Crystal; Space group; Case; Method; Remark; Formation energy [eV]
Nb2Sn2S7Se; P3m1; neutral S-on-Sn antisite (site 2 of 2), 36-atom cell, from the pure elements; BEEF-vdW; doubtful: it includes the strain energy of another functional's geometry; 2.58